HSE06 gives the C interstitial near the Al2O3/4H-SiC(0001) interface (2.8 Å into the amorphous Al2O3 from interface 1, the Si face, (0001), of 4H-SiC against Al2O3, bonded to 1 Al + 2 O at charge +2, bonded to 2 Al + 1 H + 1 O at charge -2) (remark: one site in one model) a net spin magnetic moment in charge state +1 of 1 μB, a nearest-neighbor distance of the C atom, to O, charge state +1 of 1.383 Å, a partial charge of the carbon atom from intrinsic atomic orbitals, charge state +1 of -0.02 e and a largest atomic Hirshfeld spin population, on C, charge state +1 of 0.56 μB.

HISS predicts that Sc on Ga's site next to interstitial F in wurtzite GaN (P63mc) (net spin 0 μB at charge +1 and 1 μB at charge 0) (remark: the same atoms are lower as another defect; a lower electronic state was found; one charge is never the lowest (negative U); one vibration describes it poorly; such barriers missed their lab check, and real ones can be far lower) has a classical thermal barrier for electron capture from the 1D configuration-coordinate model, starting charge state +1 of 0.14 eV and a classical barrier to hole trapping by the defect in charge state 0, from configuration-coordinate curves of 0.45 eV.

ωB97M-V/SMD//B3LYP-D4 gives Si(CH3)(OH)2–NHSiH3 + H2O (aqueous Si–N cleavage assisted by NH3, SiCN cluster model) (with 3 extra explicit water molecules and 1 M etchant, via an associative route) (remark: this method missed its lab check) a ΔGRC relative to isolated reactants (T = 25 °C) of 30.4 kJ/mol, a G(TS1) − G(separated reactants) for Si–O bond formation with H transfer at 25 °C of 66.8 kJ/mol, a ΔG(INT1, adduct) at 25 °C relative to separated reactants of 66.7 kJ/mol, a Gibbs free energy of the second transition state (H transfer) relative to the separated reactants at 25 °C of 80.7 kJ/mol, a free energy of intermediate 2 (an adduct) with respect to the isolated reactants at 25 °C of 41.6 kJ/mol and a Gibbs free energy of the product complex relative to the separated reactants at 25 °C of -12.5 kJ/mol.

LAK on r2SCAN geometries predicts that a Zn atom (bonded to 4 O; 3.02 Å from the defect) at interstitial H (charge -1; as H on metal; nearest metals Zn at 1.7 Å, Zn at 1.8 Å, In at 2.9 Å, Zn at 3.0 Å and Zn at 3.2 Å) in amorphous In-Zn-O with In:Zn = 1:2 (remark: such values missed their lab check; a learned potential made the glass; usually not the lowest form at this charge; the sign means little, as η is near 1) has a C_Q (e²qQ/h) of ⁶⁷Zn of 20.1 MHz.

LDA predicts that zincblende Zn0.67Mg0.33O with 4.17% La and 2.08% charge-compensating vacancies on the cation sublattice (fully relaxed, single Zn29Mg16La2O48 SQS) (remark: the same calculation in HSE06 missed its lab check) has a calculated electronic band gap (counting any defect levels) of 1.7 eV.

HSE06 predicts that a Mg dopant on an Al site in wurtzite aluminum nitride (M_tot = 1 μ_B at q = 0, M_tot = 0 μ_B at q = -1) has an ε(0/-) − Ev of 0.67 eV and an Ec − ε(0/-) of 4.93 eV. When AlN (P63mc) is measured, the defect level above the valence band is 510 meV (for Mg, acceptor, approximate value, optical and electrical measurements). When AlN (wurtzite, P63mc) is measured, the defect level above the valence band is 510 meV, or 0.51 eV (for Mg, acceptor activation energy).

harmonic transition-state theory on optB88-vdW//rev-vdW-DF2 predicts that the reaction AlH3(N(CH3)3)* → AlH3* + N(CH3)3* on Al-terminated θ-CuAl2(001) precovered with 3.3 (Cp) per nm² (slab area 1.83 × 10⁻¹⁴ cm² per cell) (remark: the same calculation in rev-vdW-DF2 missed its lab check on clean surfaces' barriers; the surface itself rearranges; an adsorbed state may be short-lived; the barrier may be far too high, as the path may not begin at the reactant's lowest pose; the saddle has no imaginary mode on a rigid slab; the layer rearranges into a higher form than its reference, and a lower one may exist; the search may have missed a lower arrangement of the layer; may be too fast, as any rise to the separated fragments isn't counted) has a base-10 logarithm of the forward reaction rate constant in s⁻¹ at 200 °C of 3.6, a base-10 logarithm of the forward reaction rate constant in s⁻¹ at 300 °C of 5.3 and a base-10 logarithm of the forward reaction rate constant in s⁻¹ at 400 °C of 6.5.

r2SCAN molecular dynamics predicts that one impact of a neutral 35 eV Ar atom on rearranged form of bare β-Si3N4(0001) (incident along the normal, aimed at a point 0.1 Å from the highest atom, which is N, on a line that passes 0.10 Å from N at the top and 1.47 Å from Si 0.6 Å below the top, slab at 0 K) (remark: the slab is thin for this impact; one trajectory, not a mean) has a maximum depth d_max of Ar below the topmost host atom (negative above it) of 0.98 Å.

rev-vdW-DF2 predicts that an ordered monolayer of the carboxylic acid C13H10O2 (R-COOH → RCOO* + H*, R = biphenyl-4-yl, H* on a surface anion) on bare rutile TiO2(110) (5.23 molecules per nm², 2 per cell) (remark: sensitive to the slab's thickness; not every molecule is bonded to the surface; protons moved, so the layer isn't quite the equation's product) has a mean number of surface anchoring bonds of 1 per molecule and a mean d(O_mol–Ti_surf) of 2.07 Å.

LAK on r2SCAN geometries gives an O atom (bonded to 3 Ga; 3.80 Å from the defect) at an O vacancy with one H 2.2 Å away (charge -1; as H on metal; the missing O was bonded to 3 Ga; the metals nearest to the vacant site are Ga at 1.5 Å, Ga at 1.6 Å, Ga at 2.2 Å, In at 3.2 Å and Ga at 3.4 Å) in amorphous In-Ga-O with In:Ga = 1:5 (remark: such values missed their lab check; a learned potential made the glass; metals trap two of the electrons, and in HSE06 such forms are almost never as stable as charge +1) a ¹⁷O quadrupolar coupling constant C_Q of -5.10 MHz.

HSE06 on r2SCAN geometries predicts that an In atom (with a share of the trapped electrons; neighbours O at 2.17, 2.28, 2.29 and 2.44 Å; H at 2.02 Å; nearest metal In at 2.80 Å; 2.02 Å from the defect) at an O vacancy with one H 3.6 Å away (charge -1; as H on metal; the missing O was bonded to 2 In and 2 Zn; the metals nearest to the vacant site are In at 1.8 Å, In at 2.1 Å, Zn at 2.3 Å, Zn at 2.4 Å and In at 3.5 Å) in a-In–Ga–Zn–O with cation ratio In:Ga:Zn = 1:1:4 (remark: such values missed their lab check, which had only other elements; a learned potential made the glass; it may ionize in a larger cell; metals trap two of the electrons, and in HSE06 such forms are almost never as stable as charge +1) has a C_Q(¹¹⁵In) of -190 MHz and an EFG asymmetry parameter η of 0.74.

harmonic transition-state theory on r2SCAN+rVV10//rev-vdW-DF2 predicts that H abstraction from CH3CH(CH3)OH* to give CH3CH(CH3)O* and H* on Ru(0001) bearing 1.3 PhEt per nm² (1.59 nm² cell, PhEt: ethylbenzene) (remark: the same calculation in rev-vdW-DF2 missed its lab check on clean surfaces' barriers; may be too fast, as any rise to the separated fragments isn't counted) has a base-10 logarithm of the forward reaction rate constant in s⁻¹ at 200 °C of 8.7, a base-10 logarithm of the forward reaction rate constant in s⁻¹ at 300 °C of 9.4 and a base-10 logarithm of the forward reaction rate constant in s⁻¹ at 400 °C of 10.0.

ωB97M-V/SMD//B3LYP-D4 with no outer waters predicts that the aqueous conversion of [TaOF2(OH)2(H2O)]⁻ (distorted octahedral, singlet) to [TaF2(OH)4]⁻ (octahedral, singlet) (stoichiometry completed with H₂O(l)) (remark: not checked against measurements) has a ΔG° at 25 °C of 0.2 kJ/mol.

r2SCAN+rVV10 predicts that a Cl atom (in AlCl2; bonded to Al) of the adsorbed product of the step O-H* + AlCl3 → O-AlCl2* + HCl on hydroxylated bixbyite In2O3(111) surface with 3.4 bridging OH groups per nm² (at a coverage of 0.56/nm²) (remark: the product may have lower forms) has a length of the Cl–Al bond of 2.10 Å and a z − z(top heavy atom of the adsorbate-free surface) of 2.2 Å.

HSE06 predicts that an N atom (bonded to 2 Al at 1.80 to 1.81 Å and 1 Ga at 1.84 Å; 0.0 Å from the defect's centre; 0.9 Å into the Al0.25Ga0.75N from the interface at the N face (000-1) of Al0.25Ga0.75N) at an N dangling bond (backed by two Al and one Ga) (charge -1; 0.9 Å into the Al0.25Ga0.75N from the interface at the N face (000-1) of Al0.25Ga0.75N) in a stack of Si3N4 on the polar faces of Al0.25Ga0.75N (remark: one small model of the interface) has an IAO partial charge on N in the ground state of -1.07 e.

HSE06 gives a pair made of a Sr dopant on a Hf site and an O-site vacancy in monoclinic hafnium oxide (P2_1/c, no. 14) (3-fold Hf-coordinated O site, mean distance 2.08 Å, total magnetic moment 1 μB for q = -1 and 0 μB for q = -2) a mass-weighted atomic displacement between the relaxed -1 and -2 charge states of 2.96 amu^½ Å and a largest atomic displacement between the -1 and -2 charge states of 0.16 Å.

PBEsol ΔSCF on r2SCAN+rVV10 geometries predicts that a C atom (bonded to 2 H, C and Al; C-C 1.53 Å, C-Al 2.03 Å) of intact adsorbed AlEt3 on adsorbate-free Co (0001) facet (at a coverage of 1.19/nm²) (remark: not checked against measurements; partly dissociated, with a bond stretched by over 18%; at best metastable, as a reacted form is lower) has a core-level C 1s binding-energy shift (relative to C bonded to 2 H, C and Al in gaseous AlEt3, after adding the adsorbate-free surface's work function) of -1.10 eV.

r2SCAN gives an O atom (bonded to 1 In and 2 Zn; 1.96 Å from the defect) at interstitial H (charge -1; as a hydroxyl; nearest metals Zn at 2.5 Å, In at 2.5 Å, Zn at 2.5 Å, In at 2.9 Å and Zn at 3.1 Å) in amorphous In-Zn oxide (In:Zn = 2:1) (remark: such values missed their lab check; a learned potential made the glass; it may ionize in a larger cell; metals trap two of the electrons, and in HSE06 such forms are almost never as stable as charge +1) a ¹⁷O quadrupolar coupling constant C_Q of 4.27 MHz and an EFG asymmetry parameter η of 0.67.

PBEsol on HSE06 geometries predicts that N on O's site next to S on O's site in β-Ga2O3 (C2/m) (charge 0, spin 1/2, on the O site with 3 Ga at a mean 1.91 Å and the O site with 3 Ga at a mean 1.87 Å, about C1 symmetry, nucleus: Ga with 3 O at 1.84 to 1.87 Å and 1 N at 1.89 Å, 1.89 Å from the atom with the most spin) (remark: this charge is never the stable one) has a CQ(⁶⁹Ga) of 15.5 MHz and a Voronoi spin population of the atom of 0.001 electrons.

r2SCAN+rVV10 gives the hydroxylated (111) surface of MgO bearing 13.1 bridging OH groups per nm², following replacement of 13.1 of these groups per nm² with chlorine (periodic surface cell, 0.92 nm² in area) (remark: a rebuilt layer, which a real surface needn't reach) a vacuum level offset between the modified and unmodified surfaces (modified minus unmodified), referenced to the bulk-like region of the slab of 4.25 eV.

HSE06 predicts that O interstitial defect in the vicinity of the monoclinic HfO2(001)/a-SiO2 interface (2.2 Å into the monoclinic HfO2 from interface 1, bonded to 2 Hf + 1 O at charge +2, bonded to 2 Hf + 1 Si at charge -2) (remark: one site in one model; the defect moves or rebonds away from this site; its depth differs with its charge; this method missed its lab check) has a thermodynamic transition level ε(+1/0) referenced to the valence band maximum of monoclinic HfO2 of 1.92 eV, a depth of the (+1/0) transition level below the m-HfO2 conduction-band edge of 3.76 eV, a thermodynamic transition level ε(+1/0) relative to the valence band maximum of amorphous SiO2 of 2.47 eV and a (+1/0) charge transition level below the CBM of amorphous SiO2 of 5.01 eV.

RPBE at r2SCAN's lattice gives O on As's site next to O on As's site in zinc-blende GaAs (F-43m) (charge +2, C2v symmetry, local vibrational mode: the 3rd highest of 6, shared by the defect's O and O) a harmonic mode frequency ω (64-site supercell, Brillouin zone sampled at one point) of 385 cm-1.

HISS predicts that interstitial O in m-zirconia (M_tot = 0 μ_B at q = 0, M_tot = 1 μ_B at q = -1) (remark: one charge is never the lowest (negative U); this method missed its lab check) has an ε(0/-) − Ev of 3.57 eV and an Ec − ε(0/-) of 2.57 eV.

TASK gives V_In near the interface of Al2O3 with cation-terminated In0.5Ga0.5As(001) (9.3 Å into the In0.5Ga0.5As from interface 2, the lower cation-terminated (001) face of In0.5Ga0.5As against Al2O3, at a site bonded to 4 As) (remark: one site in one model; one charge is only metastable; the defect moves or rebonds away from this site; the same calculation in HSE06 missed its lab check) an Et − Ev (+3/+1), In0.5Ga0.5As of -0.16 eV and an Et − Ev (+2/+1), In0.5Ga0.5As of -0.45 eV.